Computed values

hydroxyl-covered m-HfO2(-111) with terminal OH at 2.3/nm², bridging OH at 2.3/nm² and H2O at 2.3/nm², surface Hf atom (bonded to 8 O; 2.1 Å below the adsorbate-free surface's top heavy atom) beside reacted F2 (split into 2 × F (on Hf)), surface concentration Γ = 0.76 nm⁻² by r²SCAN+rVV10 (remark: other products may be lower) -> smallest bonded Hf–O distance 2.09 angstrom, d_max(Hf–O) 2.32 angstrom